Calculated properties

With HSE06, on the structure from r2SCAN+rVV10, we obtain for NaAuS (space group Cmcm) an optical dielectric constant ε_∞ calculated with HSE06 of 4.90.

With HSE06, on the structure from r2SCAN, we obtain for K2MgF4 (space group I4/mmm) an optical dielectric constant ε_∞ calculated with HSE06 of 1.92.

With HSE06, on the structure from r2SCAN+rVV10, we obtain for LaPS4 (space group Pnnm) an optical dielectric constant ε_∞ calculated with HSE06 of 5.03.

Calculations on Rb2NaTlF6 (space group Fm-3m) with HSE06, on the structure from r2SCAN yield an optical dielectric constant ε_∞ calculated with HSE06 of 2.12.

Calculations on Na2Be(N3)N (space group Aea2) with HSE06, on the structure from r2SCAN yield an optical dielectric constant ε_∞ calculated with HSE06 of 3.07.

Calculations on RbC2O2 (space group C2/m) with HSE06, on the structure from r2SCAN yield an optical dielectric constant ε_∞ calculated with HSE06 of 2.57.

Calculations on LuNbN2 (space group P63/mmc) with HSE06, on the structure from r2SCAN yield an optical dielectric constant ε_∞ calculated with HSE06 of 16.04.

With HSE06, on the structure from r2SCAN, we obtain for LuInF6 (space group R-3) an optical dielectric constant ε_∞ calculated with HSE06 of 1.96.